- β-tin(II) fluoride(001) surface, 12.3 Å thick film: HSEsol E$_{vac}$ − E$_{VBM}$ 6.39 eV
- tetragonal ZnMgO$_2$ in P4/mmm, tetragonal, Cu$_{\mathrm{Zn}}$, 1-in-8 doping, with -1.5% equibiaxial strain parallel to (001): GGA-PBEsol ΔE$_{sub}$ 1.99 eV